First-principles data

crystal, symmetry, case, method, remark, result
D022 TiAl3, I4/mmm, (101) surface, DFT (r2SCAN), -, surface energy 1.88 J/m2
monoclinic Ag1 F3, "C2/c, no. 15", -, hybrid DFT (HSE06), -, calculated least direct gap 1.34 eV
orthorhombic Cd4 K1 Sr1, "Imm2, no. 44", -, DFT (r2SCAN), -, volume 29.8 Å³/atom
cubic C1 Dy3 Sn1, "Pm-3m, no. 221", -, r2SCAN+rVV10, -, volume 22.9 Å³/atom
monoclinic Cu1 Li1 O6 Pt2, "Cm, no. 8", -, hybrid DFT (HSE06), -, calculated band gap 1.18 eV
orthorhombic Ir1 Sb1 Se1, "Pca2_1, no. 29", -, hybrid DFT (HSE06), -, calculated band gap 1.53 eV
orthorhombic BiFeO3, -, -, hybrid DFT (HSE06), -, formation energy -1.39 eV/atom
orthorhombic F1 O2 Rb1 V1, "Pmm2, no. 25", -, r2SCAN+rVV10, -, density 4.16 g/cm³; cohesive energy 5.17 eV/atom
tetragonal Ag1 Nb1 Rb2 S4, "I-4, no. 82", -, r2SCAN+rVV10, -, net magnetic moment 0.00 μB/atom
hexagonal K1 Rh6 Sn4, "P-6m2, no. 187", -, DFT (r2SCAN), -, net magnetic moment 0.00 μB/atom
tetragonal O3 Pb1 Ti1, "P4mm, no. 99", -, vdW-DF-cx, -, net magnetic moment 0.00 μB/atom
orthorhombic Lu1 O3 Pr1, "Cmcm, no. 63", -, HISS, 4f levels left out, calculated band gap by HISS 4.30 eV; calculated excess of the least direct gap over the band gap by HISS 0.33 eV